Simulation summary

## amorphous indium gallium zinc oxide with an atomic ratio of In:Ga:Zn = 1:2:1, O atom (bonded to 1 In, 2 Ga and 1 Zn; to 2 Ga and 1 Zn without the defect; 2.49 Å from the defect) at interstitial H (charge -1; as H on metal; nearest metals In at 1.7 Å, Ga at 1.8 Å, Ga at 2.5 Å, Zn at 3.1 Å and Ga at 3.4 Å)
r2SCAN results
remark: such values missed their lab check; a learned potential made the glass; usually not the lowest form at this charge; includes a lasting rearrangement of the glass
¹⁷O C_Q: -4.63 MHz
EFG asymmetry parameter η: 0.69

## amorphous indium gallium zinc oxide with an atomic ratio of In:Ga:Zn = 4:2:3, O atom (neighbours In at 2.09 Å (which has 5 O), In at 2.21 Å (6 O), In at 2.27 Å (6 O), In at 2.28 Å (6 O)), sample 5, generated by quenching, no defect introduced, smeared by 1 eV, energy axis anchored to the peak position measured for ZnO
r²SCAN with half a core hole results
remark: such values missed their lab check; a learned potential made the glass
X-ray absorption onset E$_{onset}$ at the O K edge (0.25 Mb criterion): 531.02 eV
O K-edge XAS intensity-weighted average energy (IWAE, 528–548 eV): 538.57 eV
1st peak energy in O K-XANES (of 4 peaks): 533.0 eV
O K-edge absorption peak energy (2nd of 4 peaks): 537.7 eV
O K-edge absorption peak energy (3rd of 4 peaks): 540.0 eV
energy of the 4th of 4 peaks in the oxygen K-edge X-ray absorption spectrum: 545.1 eV

## α-quartz SiO2(10-10) with 7.6 vicinal silanols per nm², F atom (in F5W; bonded to W; accepting an H bond from O; one of 5 alike) of the adsorbed product of the step O-H* + WF6 → O-WF5* + HF, coverage 0.76 per nm²
PBEsol ΔSCF on r²SCAN+rVV10 geometries results
remark: not checked against measurements; the product may have lower forms
F 1s binding energy shift relative to F bonded to W in gas-phase WF$_{6}$: -1.30 eV

## amorphous GaZnO_x (Ga/Zn = 5/1), Ga atom (with a share of the trapped electrons; neighbours O at 1.88, 1.92 and 1.95 Å; nearest metal Ga at 2.49 Å; 4.66 Å from the defect) at interstitial H (charge -1; as a hydroxyl; nearest metals Ga at 2.4 Å, Ga at 2.5 Å, Ga at 2.6 Å, Ga at 2.6 Å and Ga at 2.9 Å)
r²SCAN ΔSCF results
remark: not checked against measurements; a learned potential made the glass; metals trap two of the electrons; includes a lasting rearrangement of the glass; without the cell's charged background, about 0.2 eV higher per unit of positive charge
Ga 2p BE shift vs. mean Ga BE of the defect-free film: -0.16 eV

## Co_3 cluster on the clean RuAl(110) surface, energetically preferred flat adsorption geometry
PBEsol results
d$_{min}$(Co-Co) in the cluster: 2.27 Å
min. distance to a surface ruthenium atom: 2.33 Å
Bader net charge on the supported cluster (positive = electron-deficient): -0.58 e
net Hirshfeld spin moment of the cluster: 5.7 Bohr magnetons
binding energy of the cluster to the surface, relative to the free cluster in the same frozen geometry (positive if bound): 9.30 eV

## CuAu-I ordered In$_{0.5}$Ga$_{0.5}$As, tellurium-for-arsenic substitution paired with an arsenic vacancy, In and Ga in alternate (001) planes (the real alloy is mostly random), charge +2, atom: In with 2 As at 2.70 to 2.76 Å, 1 Te at 2.93 Å and 1 In at 3.05 Å, 1.9 Å from the defect
r²SCAN ΔSCF results
remark: such values missed their lab check, which had only other elements; one k-point can split like atoms by about 0.3 eV
In 3d core-level binding energy shift from the defect-free crystal: 0.53 eV
initial-state In 3d binding-energy shift with respect to the pristine crystal: 0.63 eV
final-state term of the In 3d CLS (referenced to the defect-free bulk): -0.10 eV

## N2 O1 Si2 (Cmc2$_{1}$, #36), nitrogen-on-oxygen antisite paired with a nitrogen-on-oxygen antisite, charge +1, spin 1/2, about Cs symmetry, nucleus: Si with 4 N at 1.69 to 1.84 Å, 2.7 Å from the atom with the most spin, mean of 2 alike
DD-PBE0 on HSE06 geometries results
remark: the isotropic part lacks core polarization
isotropic hyperfine interaction with the ²⁹Si nucleus: 13.5 MHz
A$_{dip}$(²⁹Si) (A∥ = A$_{iso}$ + 2A_dip): -0.84 MHz

## bare (001) surface of monoclinic HfO$_{2}$, intact adsorbed PH3, coverage = 0.95/nm2
r²SCAN on r²SCAN+rVV10 geometries results
remark: the surface is metastable, as it has a lower form
ΔE$_{vac}$ (adsorbate-covered minus adsorbate-free surface): -0.69 eV

## wet chemical oxidation of the Si-Ge bond in SiGe (cluster model SiH(GeH$_{3}$)(OH)-GeH$_{3}$) by aqueous H$_{2}$SO$_{5}$, 1 mol dm⁻³ preassociated etchant, 3 further water molecules treated explicitly, oxidation in more than one elementary step
LC-ωPBE-D3(BJ)/SMD//B3LYP-D4 results
remark: this method missed its lab check
Gibbs free energy of the reactant complex relative to the separated reactants at 25 °C: 12.8 kJ mol⁻¹
G$_{rel}$ of the Si–O bond-forming, H-transfer transition state TS1 (25 °C, zero at separated reactants): 59.6 kJ mol⁻¹
ΔG for forming the first intermediate, an adduct, from the separate reactants at 25 °C: 51.0 kJ mol⁻¹
G(TS2) − G(separated reactants) for H transfer at 25 °C: 52.4 kJ mol⁻¹
relative free energy at 25 °C of the adduct formed as the second intermediate, with the sum of the isolated reactants set to zero: 45.2 kJ mol⁻¹
Gibbs energy of the third transition state relative to the separated reactants (Si-O forms, Ge-O forms, Si-Ge breaks, O-O breaks and H transfer, 25 °C): 109.7 kJ/mol

## alpha-Al$_{2}$O$_{3}$ (R-3c, #167), carbon-for-oxygen substitution paired with a chlorine-for-oxygen substitution, charge 0, spin 1/2, about C1 symmetry, nucleus: Al with 5 O at 1.89 to 2.06 Å and 1 C at 1.91 Å, 1.91 Å from the atom with the most spin
DD-PBE0 on HSE06 geometries results
²⁷Al nuclear quadrupole coupling constant (NQCC): -14.1 MHz
Voronoi spin population of the atom: 0.015 electrons

## bare β-Ga2O3(010), Cl atom (bonded to 2 Ga of the surface; one of 2 alike) of reacted Si2Cl6 (split into Cl4Si2 (on O) and 2 × Cl (on Ga)), coverage 0.73 per nm²
r²SCAN+rVV10 results
remark: the surface is metastable, as it has a lower form; other products may be lower
shortest Cl(adsorbate)–Ga(surface) bond length: 2.31 Å
largest Cl(adsorbate)–Ga(surface) bond distance: 2.32 Å
height h above the top non-H atom of the adsorbate-free slab: 1.6 Å

## Si substituting for Co at the coincidence interface of Si-terminated CoSi2(111) with Ta-terminated WC-type TaN(0001), antisite in place of Co, 1.1 Å away from the interface plane, areal density one antisite per 0.86 nm², 7:12 cell matching, rotation angle 10.9°, TaN in-plane strains of -2.2% and -2.2%
r2SCAN results
remark: not checked against measurements; an idealized interface, with no sites tried inside the TaN
segregation energy relative to a substitutional site in bulk CoSi$_{2}$ (negative = favorable segregation): 0.46 eV

## gas-phase dissociation MgCp(OSiMe3)⁺ (rearranged) → MgCp⁺ + OSiMe3
ωB97M-V//ωB97X-D3(BJ) results
remark: not checked against measurements
dissociation energy (T = 0 K): 2.93 eV

## S adatom on single-layer 1T-SnS$_{2}$
transition-state theory on rev-vdW-DF2 results
remark: the same calculation in r2SCAN+rVV10 missed its lab check on barriers; the prefactor is assumed, and may be tenfold off
hopping rate per path in the easiest direction at 25 °C: 140 s⁻¹
hopping rate per path in the easiest direction at 100 °C: 25000 s⁻¹
hopping rate per path in the easiest direction at 250 °C: 9.5e+06 s⁻¹
hopping rate per path in the easiest direction at 400 °C: 2.7e+08 s⁻¹

## TiN(111), with a full layer of O in the places of the next N, and H on one O in three, reaction O-H* + WF6 → O-WF5* + HF (first ligand exchange), cell cross-section 0.93 nm² parallel to the surface
transition-state theory on RPBE//r²SCAN+rVV10 results
remark: r2SCAN+rVV10 missed its lab check on barriers
base-10 logarithm of the per-site rate (s⁻¹, per free site) of barrier crossing from the gas at 1 Torr and 100 °C: -13.4
base-10 logarithm of the per-site rate (s⁻¹, per free site) of barrier crossing from the gas at 1 Torr and 200 °C: -10.3
base-10 logarithm of the per-site rate (s⁻¹, per free site) of barrier crossing from the gas at 1 Torr and 300 °C: -8.2
base-10 logarithm of the per-site rate (s⁻¹, per free site) of barrier crossing from the gas at 1 Torr and 400 °C: -6.7
log10 of the rate constant in s⁻¹ from the adsorbed state at 100 °C: -5.5
log10 of the rate constant in s⁻¹ from the adsorbed state at 200 °C: -1.9

## Co1 Si2 (Fm-3m, #225), (111) cleavage through a layer of substitutional F on Si sites, fluorite-type structure, 2.05 F per nm² (1 per 4 primitive surface cells), charge-neutral cell, cleaved between atomic planes 1.53 Å apart, Si-terminated on both sides
r2SCAN results
remark: not checked against measurements
relaxed ΔW$_{sep}$ per F atom (bulk-to-surface E$_{seg}$, negative if embrittling): -1.86 eV
relative change in relaxed work of separation with respect to the pure crystal: -18.1 %
relaxed work of separation W$_{sep}$ (both surfaces combined): 2.75 J m⁻²

## O vacancy with added H near the interface of orthorhombic Hf$_{0.5}$Zr$_{0.5}$O$_{2}$(100) on amorphous Al$_{2}$O$_{3}$, depth in a-Al$_{2}$O$_{3}$ = 0.7 Å, relative to interface 1
r2SCAN results
remark: one site in one model; a lower structure may be missing; not checked against measurements
binding energy (positive if bound) relative to a free H atom (Fermi level at mid-gap of orthorhombic Hf0.5Zr0.5O2): 2.43 eV

## Ga1 In1 O4 Zn1 (P2/m, #10), oxygen self-interstitial paired with the oxygen self-interstitial, ordered cations, spin moment of 0 μB in the 0 charge state and 1 μB in the -1 charge state, with the 0 state in a metastable geometry
r2SCAN results
remark: a lower electronic state was found; it has rearranged away from the named sites; one charge is never the lowest (negative U); the pair isn't bound at some charges; one vibration describes it poorly; such values missed their lab check
Huang–Rhys factor in charge state 0, starting from the geometry of charge state -1: 42
energy of the effective phonon mode at charge 0, 1D configuration coordinate for the 0/-1 transition: 24 meV
energy of the effective phonon mode at charge -1, 1D configuration coordinate for the 0/-1 transition: 36 meV

## amorphous InGaO_x (In/Ga = 1/2), Ga atom (bonded to 4 O at 1.85 to 1.86 Å), pristine, quenched model 6
HSE06 on r²SCAN geometries results
remark: such values missed their lab check; a learned potential made the glass; the sign means little, as η is near 1
gallium-71 quadrupolar coupling C_Q: -12.7 MHz

## Cl on O's site in amorphous In-Ga-Zn oxide (In:Ga:Zn = 2:1:1), at an O site originally bonded to Ga at 1.84 Å, Zn at 1.86 Å, In at 2.14 Å
DD-PBE0 results
remark: a learned potential made the glass; not checked against measurements; one site in one model; includes a lasting rearrangement of the glass
Fermi level, counted upwards from the conduction band minimum, at which the ion takes two electrons and parts into a neutral O vacancy and a distant ion (charge +1): 0.32 eV

## w-AlN, scandium-for-aluminum substitution paired with the nitrogen self-interstitial, charge +2, spin 1/2, about Cs symmetry, nucleus: Sc with 6 N at 2.00 to 2.34 Å, part of the defect, 2.33 Å from the atom with the most spin
DD-PBE0 on HSE06 geometries results
remark: not checked against measurements
nuclear quadrupole coupling constant of ⁴⁵Sc: -46.5 MHz

## Al3 Ir1 (P6$_{3}$/mmc, #194), freestanding (11-20) thin film (t = 0.43 nm), 2-monolayer film, J ∥ [1-100], 300 K
r2SCAN results
remark: not checked against measurements
ballistic conductance per unit width at E − E$_{F}$ = -0.2 eV: 2.69 G₀/nm
ballistic conductance per unit width at E − E$_{F}$ = -0.1 eV: 2.26 G₀/nm
ballistic conductance per unit width at E − E$_{F}$ = +0.1 eV: 3.85 G₀/nm
ballistic conductance per unit width at E − E$_{F}$ = +0.2 eV: 3.56 G₀/nm

## amorphous GaZnO_x (Ga/Zn = 1/2), O atom (bonded to 4 Zn at 1.89 to 2.10 Å), pristine, quenched model 6
HSE06 on r²SCAN geometries results
remark: such values missed their lab check; a learned potential made the glass
¹⁷O C_Q: 2.92 MHz

## one Cr atom on free-standing monolayer 1H-MoS2 with two S vacancies, one in each face and as close as they can be, at 6% biaxial tension, where it lands, in a periodic sheet of 79 atoms
HSE06+rVV10 on r²SCAN+rVV10 geometries results
E$_{HOMO}$ vs. vacuum level on the side with the atom: -5.90 eV
bottom empty electronic level, measured from the vacuum level on the side where the atom sits: -5.32 eV

## rearranged, initially bare monoclinic ZrO$_{2}$(001) surface in which 2.8 O atoms per nm² have each been replaced by 2 Cl, simulation cell with a 1.07 nm² cross-section parallel to the surface
r²SCAN+rVV10 results
remark: a rebuilt layer, which a real surface needn't reach
mean net atomic charge (Bader) before modification, surface Zr that gains 2 added Cl neighbors: 2.61 e
q_Zr from Bader analysis, averaged over surface Zr with 2 bonded added Cl, after modification: 2.60 e
mean Zr–O back-bond length before modification, for back bonds that stay intact, surface Zr bonded to 2 of the added Cl: 2.133 Å
mean Zr–O back-bond length after modification, intact back bonds of surface Zr bonded to 2 added Cl: 2.130 Å

## outward P diffusion at stepped Ru(10-15), P coverage 1.0 nm⁻², outward, lowest-energy site at 2.15–4.3 Å depth → lowest-energy surface site
BEEF-vdW on rescaled rev-vdW-DF2 geometries results
remark: not checked against measurements; metastable, as a structure with a displaced host atom lies over 1 eV lower; a lower route may have been missed; not the effective barrier, as the route passes a lower minimum that would trap the atom
transition-state energy relative to the initial state, excluding zero-point energy: 0.04 eV

## amorphous GaZnO_x (Ga/Zn = 1/1), O atom (bonded to 1 Ga and 2 Zn; 3.42 Å from the defect) at an O vacancy (charge +2; the missing O was bonded to 1 Ga and 3 Zn; nearest metals Ga at 2.2 Å, Zn at 2.7 Å, Zn at 2.8 Å, Zn at 2.8 Å and Zn at 3.1 Å)
r2SCAN results
remark: not checked against measurements; a learned potential made the glass; includes a lasting rearrangement of the glass; without the cell's charged background, about 0.2 eV higher per unit of positive charge; with the core hole its sign may differ
initial-state O 1s core-level binding energy shift relative to the O average in the defect-free film: -0.32 eV
ΔE$_{B}$(O 1s, initial state) with respect to the same site in the defect-free cell: 0.30 eV

## amorphous In-Ga-Zn oxide (In:Ga:Zn = 3:2:1), Ga atom (bonded to 4 O; to 5 O without the defect; 3.77 Å from the defect) at interstitial H (charge -1; as H on metal; nearest metals Zn at 1.7 Å, In at 2.0 Å, Ga at 3.0 Å, In at 3.3 Å and Zn at 3.4 Å)
r2SCAN results
remark: such values missed their lab check; a learned potential made the glass; usually not the lowest form at this charge; includes a lasting rearrangement of the glass
gallium-71 quadrupolar coupling C_Q: 14.0 MHz
EFG asymmetry parameter η: 0.88

## bare Pt(111), ordered monolayer of the alkyne C20H38 (R-C≡CH → RCC* + ½ H2, R = octadecyl), 4.28 molecules per nm², 2 per cell
optB88-vdW on rev-vdW-DF2 geometries results
remark: this kind of calculation missed its lab check; such changes were mostly too negative; noisy by about 0.05 eV; includes a rearrangement of the surface
work function shift ΔΦ on coating: -2.11 eV

## bixbyite Sc$_{2}$O$_{3}$, barium-for-scandium substitution, 8a site, CN = 6 (O), d$_{avg}$ = 2.12 Å
r²SCAN with HSE06 band edges + a polaron self-interaction correction results
remark: a charge may not be stable; this method missed its lab check on levels
zero-phonon line (ZPL) for electron capture at q = 0: 4.54 eV
Franck-Condon shift d$_{FC}$ for capture of an electron by a center of charge 0: 1.20 eV
mean phonon energy E$_{ph}$ for capture of an electron by the 0 charge state: 64 meV
HR factor S, lower limit (e⁻ capture, charge state 0): 18.7
classical CC-diagram barrier to nonradiative electron trapping by a defect of charge 0: 2.32 eV
photoluminescence linewidth at 300 K for recombination of a conduction-band electron with the defect in charge state 0: 0.71 eV

## antipolar orthorhombic (Pbca) ZrO2 with Eu on 6.25% of the cation sites and compensating vacancies on 1.56% of the O sites, stress-free, one quasi-random Zr30Eu2O63 cell
LDA results
remark: not checked against measurements
relative energy (polar Pca2_1 phase = 0): -7.5 meV per formula unit

## amorphous In-Ga-Zn oxide (In:Ga:Zn = 1:3:6), O atom (bonded to 1 In and 3 Zn; 3.39 Å from the defect) at an O vacancy holding one H (charge -1; as H on metal; the missing O was bonded to 1 Ga and 3 Zn; nearest metals Zn at 1.5 Å, Ga at 1.7 Å, Zn at 2.0 Å, Zn at 2.3 Å and Ga at 3.4 Å)
HSE06 on r²SCAN geometries results
remark: such values missed their lab check; a learned potential made the glass; metals trap two of the electrons, and in HSE06 such forms are almost never as stable as charge +1
¹⁷O C_Q: 1.58 MHz